Computed values

Within DFT-r2SCAN, the (11-20) surface of InBSb2 (P3m1) (8.1 Å film) is found to have a surface energy of 0.14 J/m2.
Within HISS+SOC, the Sr2La4Sn3O2 (101) surface (I4/mmm, no. 139) (14.5 Å film) (remark: doubtful: it includes the strain energy of another functional's geometry) is found to have a surface energy of 0.76 J/m2.
Within BEEF-vdW, the (001) surface of Zr5S2 (C2/c) (15.9 Å film) (remark: doubtful: it includes the strain energy of another functional's geometry) is found to have a surface energy of 1.64 J/m2.
Within DFT (LDA), the ZnGaNO (010) surface (Pmc2_1, no. 26) (5.6 Å film) (remark: doubtful: it includes the strain energy of another functional's geometry) is found to have a surface energy of 1.50 J/m2.
Within DFT-PBEsol, the (110) surface of TiFeCuAl (F-43m) (4.1 Å film) is found to have a surface energy of 2.04 J/m2.
Within r²SCAN+rVV10, the Na2LiCoH6 (11-20) surface (P-3m1, no. 164) (5.0 Å film) is found to have a surface energy of 0.48 J/m2.
The (001) surface of monoclinic NaSbS2 (C2/c) (8.5 Å film) was studied in PBEsol+D3 (remark: doubtful: it includes the strain energy of another functional's geometry), where its surface energy equals 0.44 J/m2.
The (001) surface of BaAg2GeS4 (I222) (11.9 Å film) was studied in DFT-r2SCAN, where its surface energy equals 0.36 J/m2.
the Ag8Cu (0001) surface (P-31m, no. 162) (13.9 Å film) was studied in DFT-PBEsol, where its surface energy equals 1.03 J/m2.
Within r²SCAN+rVV10, the (010) surface of CoPt2Ni3 (Cm) (6.6 Å film) (remark: doubtful: it includes the strain energy of another functional's geometry) is found to have a surface energy of 2.56 J/m2.
Within DFT-PBEsol, the LaRhSi (001) surface (P2_13, no. 198) (12.7 Å film) is found to have a surface energy of 1.54 J/m2.
the ordered Hf0.5Zr0.5As0.5P0.5 (11-20) surface (P-3m1, no. 164) (9.2 Å film) was studied in r²SCAN+SOC (remark: doubtful: it includes the strain energy of another functional's geometry), where its surface energy equals 1.76 J/m2.